Formula; Symmetry; System; Functional; Remark; Theoretical band gap [eV]
monoclinic Ge2 Se1 Te1; P2_1/m, #11; sheet, 2-layer slab; HSE06@PBE; doubtful: the cells may differ in a second way, such as a distortion that only some of them made, so their differences needn't come from the stated change; 0.67
Rh2Al9; -; (001) film, about 9 Å thick; DFT-LDA; -; 0.00